- Mo(CH2CHCHCH2)3(g) + 12 HCOOH(g) → Mo(s) + 24 CO(g) + 21 H2(g): ωB97M-V with measured sublimation enthalpies (remark: this method missed its lab check) Δ_rH(298 K) 16.58 eV
- polar orthorhombic (Pca21) ZrO2 with Ba on 3.12% of the cation sites and compensating vacancies on 1.56% of the O sites, (111) film at -2% biaxial strain, one quasi-random Zr31BaO63 cell: r²SCAN+rVV10 (remark: not checked against measurements) unit-cell parameter a 5.245 Å, lattice parameter b 5.025 Å, c-axis lattice parameter 5.070 Å
- reduced-density amorphous InGaZnO4 (ρ = 5.53 g cm⁻³), O atom (bonded to 2 In, 1 Ga and 1 Zn at 1.85 to 2.32 Å), defect-free, quenched sample 5: LAK on r²SCAN geometries (remark: such values missed their lab check; a learned potential made the glass; the sign means little, as η is near 1) NQCC C_Q for ¹⁷O 2.23 MHz
- wurtzite Al0.67Sc0.33N with In on 2.08% of the cation sites, stress-free, one quasi-random Al31Sc16InN48 cell: r²SCAN+rVV10 density 3.493 g/cm3, effective polar phonon frequency perpendicular to c 609 cm⁻¹, effective polar phonon frequency along c 493 cm⁻¹
- the reaction RuCp2(g) + CH3CH(CH3)OH(g) → Ru(s) + 2 CpH(g) + CH3C(CH2)OH(g): ωB97M-V with measured sublimation enthalpies (remark: this method missed its lab check) Δ_rH(298 K) 1.23 eV
- Si0.5Ge0.5(100), with OH on each dimer's Si and H on its Ge, on alternate sides of the row, N atom (in C6H18HfN3; bonded to 2 C and Hf; one of 3 alike) of the adsorbed product of the step O-H* + Hf(NMe2)4 → O-Hf(NMe2)3* + HNMe2, coverage 0.82 per nm²: r²SCAN+rVV10 (remark: one random arrangement of the alloy; the product may have lower forms) minimum N–C bond length 1.44 Å, largest bonded N–C distance 1.45 Å, N–Hf bond length 2.02 Å, height along the surface normal, measured from the adsorbate-free slab's topmost heavy atom 2.9 Å
- aqueous cleavage of the Si-N bond of SiF2-NH in the ring SiF2NH(SiH2NH)2 (a cluster model of silicon nitride) by F⁻, 3 further explicit waters, etchant at 1 mol/L, associative path: ωB97M-V/SMD//B3LYP-D4 (remark: this method missed its lab check; the change with temperature is unreliable; ωB97M-V's Si-N barriers are far below those from measured etch rates) Gibbs free energy barrier at 80 °C (largest rise from the reactants or any preceding minimum) 84.1 kJ/mol, log10 of the per-bond transition state theory rate in s⁻¹ at 80 °C in 1 M etchant 0.4
- gas-phase dissociative ionization e⁻ + TeCl(NMe2) → TeCl + NMe2⁺ + 2 e⁻: CCSD(T)//ωB97X-D3(BJ) (remark: not checked against measurements; a ground state's spin is unsure; the ion is taken intact, though it has a lower isomer) E_th (thermochemical, 0 K) 10.97 eV
- nickel monosilicide (#62), indium substituting for silicon: RPBE (remark: not checked against measurements) ΔE_f relative to the most stable In site (Ni-rich limit set by E_f = 0 for a native defect) 0.00 eV, ΔE_f relative to the most stable In site (Si-rich limit set by E_f = 0 for a native defect) 0.15 eV, ΔE_f relative to the most stable In site (midpoint chemical potentials) 0.00 eV
- magnesium oxide (#225), barium substituting for magnesium, neutral: DFT (PBEsol) isotropic on-site force constant of Ba 18.5 eV/Å²
- amorphous ternary oxide containing indium and zinc in a mole ratio of 1 to 3, In atom (bonded to 6 O at 2.12 to 2.30 Å) (the higher in coupling of 2 such), defect-free, quenched sample 3: r2SCAN meta-GGA (remark: such values missed their lab check, which had only other elements; a learned potential made the glass) indium-115 quadrupolar coupling C_Q 158 MHz, η_Q 0.76
- unsupported 8-cation-layer HfO2 (110) slab cleaved from the cubic Fm-3m phase, with 3 H2O taken up on each face per 36 Å² cell: r²SCAN on r²SCAN+rVV10 geometries (remark: the same calculation in r2SCAN+rVV10 missed its lab check; the film left that phase as it relaxed, and what it became depends on the search; rough, as the bare film leaves this phase) total-energy change on adsorption per H2O added to the pristine slab (negative if stabilizing) -1.654 eV
- the reaction WCl5(g) + 2 SiCl4(g) + 13/2 H2(g) → WSi2(s) + 13 HCl(g): r²SCAN+rVV10//rev-vdW-DF2 (remark: this method missed its lab check, putting depositions too far uphill) electronic reaction energy ΔE_r 6.05 eV, reaction Gibbs energy at 200 °C with all gaseous species at partial pressures of 1 bar 3.51 eV, reaction Gibbs energy at 300 °C with all gaseous species at partial pressures of 1 bar 2.97 eV, reaction Gibbs energy at 400 °C with all gaseous species at partial pressures of 1 bar 2.45 eV
- interstitial-type H defect near the interface of an orthorhombic Hf0.5Zr0.5O2(100) layer on non-crystalline Al2O3, 2.5 Å into the amorphous Al2O3 from interface 2, bonded to 1 O at charge +1, bonded to 2 Al at charge -1: HSE06 hybrid DFT (remark: one site in one model; a metastable level; this method missed its lab check) (0/-1) charge transition level above the VBM of orthorhombic Hf0.5Zr0.5O2 1.82 eV, transition level below conduction band of orthorhombic Hf0.5Zr0.5O2 (0/-1) 3.75 eV, 0/-1 CTL referenced to the VBM of amorphous Al2O3 1.44 eV, CTL (0/-1) depth below the a-Al2O3 CBM 4.00 eV
- beta-silicon nitride (#176), tin substituting for silicon, charge -2, Sn relaxed off the site, like an interstitial beside a vacancy: HSE06 hybrid DFT (remark: its small supercell probably lowers the symmetry) on-site spring constant k_min of tin in the most compliant direction 12.5 eV/Å², middle eigenvalue of the on-site force-constant matrix of Sn 12.6 eV/Å², Sn self-force constant along the stiffest principal axis 24.4 eV/Å²
- gaseous Al(nBu)Cl2, name: butyldichloroaluminium: ωB97X-D3(BJ) distance between the central Al atom and a coordinating C atom 1.934 Å, distance between the central Al atom and a coordinating Cl atom 2.098 Å, smallest angle between Al–C and Al–Cl bonds at the same Al atom 120 degrees, θ_max(C–Al–Cl) 123 degrees, angle Cl-Al-Cl 116 degrees
- reaction RhCl3* → RhCl2* + Cl* on Si-terminated MnP-type RhSi(011) (axes b < a < c) precovered with 3.8 N(CH3)2 per nm², 1.58 nm² cell: harmonic transition-state theory on optB88-vdW//rev-vdW-DF2 (remark: the same calculation in rev-vdW-DF2 missed its lab check on clean surfaces' barriers; the layer rearranges into a higher form than its reference, and a lower one may exist; may be too fast, as any rise to the separated fragments isn't counted) log10 of the reactive sticking probability at 300 °C, assuming no blocking by the layer 0.0
- H/Si(110) (H-capped everywhere but the reacting site), band of the bend of SiH bonded to three Si (4 modes per cell) at the reacting site before the step BH3(g) → BH2* + H* (at two bonded surface atoms (bare Si and bare Si)), 1.3 nm² cell: r²SCAN+rVV10 (remark: not checked against measurements; this method's intensities are noisy on Si and Ge, and weak ones by twofold or more) integrated IR absorption intensity per cell, polarised along the surface normal 2.1 km/mol
- gaseous B(CO), name: carbonylboron: r²SCAN-D4//ωB97X-D3(BJ) (remark: not checked against measurements) first vertical ionization energy 10.03 eV, IE_ad 9.61 eV, EA_v 1.33 eV, adiabatic electron affinity 1.48 eV, vertical detachment energy (VDE) of the anion 1.53 eV
- single Ni adatom on NH-covered TiN(111) (θ_NH = 1 ML, occupying the next N layer's sites): transition-state theory on rev-vdW-DF2 (remark: the same calculation in r2SCAN+rVV10 missed its lab check on barriers; an idealized termination; the prefactor is assumed, and may be tenfold off) Γ_hop per path in the easiest direction at 25 °C 2.3e-08 s⁻¹, Γ_hop per path in the easiest direction at 100 °C 0.00036 s⁻¹, Γ_hop per path in the easiest direction at 250 °C 25 s⁻¹, Γ_hop per path in the easiest direction at 400 °C 12000 s⁻¹
- reaction [CH3][N]1[SiH]2[N]([CH3])[C]12[CH3]* → cyclo[C(CH3)(NCH3)N(CH3)SiH]* on Ir(111): r²SCAN+rVV10//rev-vdW-DF2 (remark: the same calculation in rev-vdW-DF2 missed its lab check; it probably has a faster way to split; further bonds break past the saddle; the top lies below the separated reactants or products) E_TS relative to the gas-phase reactant -4.26 eV
- wurtzite AlN co-doped with Ga (16.7% of cation sites) and Gd (16.7% of cation sites), stress-free, one quasi-random Al32Ga8Gd8N48 cell: DFT (PBEsol) (remark: the same calculation in r2SCAN+rVV10 missed its lab check) kt² 7.6 %
- BN (F-43m), Mo on B's site, charge +1, 2 unpaired electrons, no free-carrier scattering, 1e20 defects/cm³, 300 K, relaxation-time approximation: HSE06 (partly with r²SCAN force constants) + T-matrix and Boltzmann transport (remark: the same calculation in r2SCAN missed its lab check on dopants that give free carriers; the defect's scattering is probably a little low; leaves out scattering by the defect's spin or reorientation; from a small supercell, whose images affect the defect strongly) vibrational frequency below which modes carry 50% of the phonon heat flux 12 THz, phonon mean free path Λ corresponding to a normalized cumulative thermal conductivity of 50% 100 nm
- polar orthorhombic (Pca21) HfO2 with Si on 6.25% of the cation sites, clamped to the polar phase's (001) plane at 0% biaxial strain, in its own lowest orientation, one quasi-random Hf30Si2O64 cell: HSE06 on r²SCAN+rVV10 geometries (remark: not checked against measurements) calculated bandgap energy (counting any defect levels) 6.10 eV